| Formula | Symmetry | Functional | Remark | Mean distance from Cr to its 8 nearest neighbours [Å] |
|---|---|---|---|---|
| CuCr2V6Ti6 | Fmmm | DFT (r2SCAN) | doubtful | 2.694 |